{"formula": "adsorption structure of SiBr4 on bare, non-hydroxylated α-Al2O3(0001)", "case": "molecular adsorption, coverage 0.73 nm⁻²", "xc": "rev-vdW-DF2//r2SCAN+rVV10", "remark": "not checked against measurements; at best metastable, as a reacted form is lower in r2SCAN+rVV10", "adsorption energy (negative if bound) [eV]": -0.69}
{"formula": "isolated V⁰–In⁰ atom pair", "case": "lowest-energy state found, with respect to the isolated atoms", "xc": "scalar-relativistic ωB97M-V", "remark": "not checked against measurements", "interaction energy (2 Å apart) [eV]": 2.022, "interaction energy (2.2 Å apart) [eV]": 0.241, "interaction energy (2.4 Å apart) [eV]": -0.731}
{"formula": "clean Si(001)-2×1", "case": "band of the scissor of BH2 bonded to Si (one mode per cell) at the reacting site after the step BH3(g) → BH2* + H* (at the two atoms of one dimer (bare Si and bare Si)), 2.4 nm² cell", "xc": "rev-vdW-DF2", "remark": "not checked against measurements; the product may have lower forms", "infrared intensity (per cell, field normal to the surface) [km/mol]": 13}
{"formula": "surface-bound HCOO on the (111) facet of molybdenum", "case": "supercell area of 1.2 nm²", "xc": "rev-vdW-DF2", "work function (5.8 per nm²) [eV]": 3.04, "mean Bader charge per adsorbate (5.8 per nm²) [e]": -0.73, "work function (7.5 per nm²) [eV]": 3.79, "mean Bader charge per adsorbate (7.5 per nm²) [e]": -0.69, "work function (8.3 per nm²) [eV]": 3.98, "mean Bader charge per adsorbate (8.3 per nm²) [e]": -0.75}
{"formula": "previously bare (111) facet of bixbyite-phase Y2O3 on which O atoms at an areal density of 0.5 nm⁻² have each been replaced with 2 Cl", "case": "1.94 nm² supercell", "xc": "r2SCAN+rVV10", "mean Bader charge before the modification (surface Y bonded to 1 Cl of the added atoms) [e]": 2.19, "mean Bader charge after the modification (surface Y bonded to 1 Cl of the added atoms) [e]": 2.20, "mean length of the intact back bonds to O before the modification (surface Y bonded to 1 Cl of the added atoms) [Å]": 2.277, "mean length of the intact back bonds to O after the modification (surface Y bonded to 1 Cl of the added atoms) [Å]": 2.264}
{"formula": "isolated Al⁰–Sc⁰ atom pair", "case": "lowest-energy state found, with respect to the isolated atoms", "xc": "scalar-relativistic MP2", "remark": "not checked against measurements", "interaction energy (1 Å apart) [eV]": 75.57, "interaction energy (1.1 Å apart) [eV]": 50.40, "interaction energy (1.2 Å apart) [eV]": 31.85, "interaction energy (1.3 Å apart) [eV]": 20.87, "interaction energy (1.4 Å apart) [eV]": 13.91, "interaction energy (1.5 Å apart) [eV]": 9.432}
{"formula": "amorphous HfO2 with 6.7 OH per nm²", "case": "trimethylindium adsorbed, 1.19 nm² cell", "xc": "rev-vdW-DF2//r2SCAN+rVV10", "remark": "not checked against measurements; one patch of a glass that a learned potential made", "molecular adsorption energy (negative if bound) [eV]": -0.95}
{"formula": "dissociative electron ionisation of an isolated ReO2Cl molecule into ReO2⁺, atomic chlorine and 2 outgoing electrons", "xc": "B2GP-PLYP-D3(BJ)//ωB97X-D3(BJ)", "remark": "not checked against measurements; a ground state's spin is unsure", "thermochemical threshold energy at 0 K [eV]": 13.90}
{"formula": "BCl2(NH3)(g) dissociating to BCl2(g) and NH3(g)", "xc": "PBE0-D3(BJ)//ωB97X-D3(BJ)", "remark": "not checked against measurements", "bond dissociation energy at 0 K [eV]": 1.17}
{"formula": "gaseous V(NH2)4⁻", "case": "triplet, anion of: tetraamidovanadium", "xc": "B2GP-PLYP-D3(BJ)//ωB97X-D3(BJ)", "remark": "the singlet is spin-contaminated, so the true gap is probably about twice this", "electronic energy of the singlet relative to the triplet [eV]": 0.57}
{"formula": "fluorite CaF2", "case": "substitutional Na impurity at the Ca site (NaCa)", "xc": "DD-RSH-CAM", "remark": "a lower state may be missing; this method missed its lab check on levels", "emission width at 300 K (electron capture at charge 0) [eV]": 1.26}
{"formula": "pristine C54 TiSi2(001)", "case": "C atom (bonded to H and 2 C; one of 4 alike) of intact adsorbed benzotriazole, θ = 0.64 nm⁻²", "xc": "PBEsol ΔSCF on r2SCAN+rVV10 geometries", "remark": "not checked against measurements; the thin slab distorts; the surface is metastable, as it has a lower form", "core-level C 1s binding-energy shift (relative to C bonded to H and 2 C in gaseous benzotriazole, 1.38 and 1.41 Å from its heavy neighbours, after adding the adsorbate-free surface's work function) [eV]": -1.90}
{"formula": "gaseous SbHMe2", "case": "name: hydridodimethylantimony", "xc": "ωB97X-D3(BJ)", "zero-point energy [eV]": 2.183}
{"formula": "fourth transition state in the aqueous cleavage of the Ge-O bond of GeCl2(OH)-OGeH3 (a cluster model of GeO2) by water", "case": "3 further explicit waters, in pure water, associative path; at this point: Ge-O breaks", "xc": "B3LYP-D4/C-PCM", "Ge-O distance (bond to the leaving group) [Å]": 2.438, "magnitude of the imaginary frequency [cm-1]": 102}
{"formula": "[NiCl4(H2O)2]²⁻ anion in water", "case": "octahedrally coordinated, triplet spin state", "xc": "ωB97M-V/SMD//B3LYP-D4 with no outer waters", "remark": "a species may have a lower form", "HOMO energy [eV]": -8.854, "LUMO energy (may be a diffuse state) [eV]": 0.780, "continuum solvation energy [kJ/mol]": -723.5, "dipole moment (about the center of mass) [D]": 6.26}
{"formula": "the reaction CH3C(CH)CH3* → CH3C(C)CH3* + H* on Ru(0001)", "xc": "RPBE//rev-vdW-DF2", "activation barrier from the adsorbed reactant [eV]": 0.09}
{"formula": "a free-standing (110) film of 10 cation layers cut from rock salt (Fm-3m) MgO", "case": "2×2 cell, with 3 H2O taken up on each face per 50 Å² cell", "xc": "r2SCAN+rVV10", "remark": "not checked against measurements; sensitive to the arrangement of H", "mean cation Bader charge in cation layer 1 (counted from the face with the higher vacuum level) [e]": 1.67, "mean cation Bader charge in cation layer 2 (counted from the face with the higher vacuum level) [e]": 1.67, "mean cation Bader charge in cation layer 3 (counted from the face with the higher vacuum level) [e]": 1.67, "mean cation Bader charge in cation layer 4 (counted from the face with the higher vacuum level) [e]": 1.67, "mean cation Bader charge in cation layer 5 (counted from the face with the higher vacuum level) [e]": 1.67, "mean cation Bader charge in cation layer 6 (counted from the face with the higher vacuum level) [e]": 1.67}
{"formula": "gas-phase reaction SiHMe3 + HF → SiMe3F + H2", "xc": "transition-state theory on PBE0-D3(BJ)", "remark": "not checked against measurements; the barrier from the reactants' complex may be much higher", "log10 of the rate per molecule in s⁻¹ under 100 Pa of the co-reactant (200 °C)": -9.1, "log10 of the rate per molecule in s⁻¹ under 100 Pa of the co-reactant (300 °C)": -6.9, "log10 of the rate per molecule in s⁻¹ under 100 Pa of the co-reactant (400 °C)": -5.4}
{"formula": "perovskite SrTiO3 with 1 Sr replaced by La and 1 Ti by Al in a supercell of 4 formula units", "case": "lowest arrangement found, (111) film at +2% biaxial strain, space group P1, pseudocubic axes a ≤ b ≤ c", "xc": "PBEsol on r2SCAN+rVV10 geometries", "remark": "this method missed its lab check; for one orientation of the dopants", "optical permittivity along a": 5.66, "optical permittivity along b": 5.72, "optical permittivity along c": 5.74}
{"formula": "zincblende CSi", "case": "substitutional Cl impurity at the C site (ClC), charge state +1", "xc": "GGA-PBEsol", "remark": "from a small supercell, whose images affect the defect strongly", "distance from Cl to Si (the 4 nearest Si) [Å]": 2.33, "stretching force constant between Cl and Si (the 4 nearest Si) [eV/Å²]": 1.6}
{"formula": "reaction [Cd(H2O)7]²⁺ + C3H4N2 ⇌ [Cd(C3H4N2)(H2O)5]²⁺ + 2 H2O in aqueous solution", "case": "ligand, in any protonation state: pyrazole", "xc": "r2SCAN-D4/SMD//B3LYP-D4 with no outer waters", "remark": "the same calculation in ωB97M-V/SMD missed its lab check; the method's mean absolute error on like measurements is 8.8 log units", "log10 of the binding constant at 25 °C": 1.6}
{"formula": "Mg and Hf co-doped wurtzite Al0.75Sc0.25N (2.08% and 2.08% of cation sites, respectively)", "case": "single-domain, fully relaxed Al34Sc12HfMgN48 supercell, one special quasi-random structure", "xc": "DFT-LDA", "remark": "not checked against measurements", "elastic constant C11 [GPa]": 318, "elastic constant C12 [GPa]": 154, "elastic constant C13 [GPa]": 137, "elastic constant C33 [GPa]": 222, "elastic constant C44 [GPa]": 100}
{"formula": "(10-14) FeCl2", "case": "reaction Fe(PMe3)* + 2 Cl* → Fe vacancy + FeCl2(PMe3)(g) at a top Fe atom (originally bonded to 5 Cl), 1.50 nm² supercell", "xc": "r2SCAN+rVV10", "remark": "not checked against measurements; includes a rearrangement of the surface; the vacancy's form may be peculiar to r2SCAN+rVV10", "desorption energy of the etch product [eV]": 2.25}
{"formula": "gaseous Ir(dmae)2⁺", "case": "singlet, cation of: bis(2-dimethylaminoethoxo)iridium", "xc": "PBE0-D3(BJ)//ωB97X-D3(BJ)", "electronic energy of the triplet relative to the singlet [eV]": 0.41}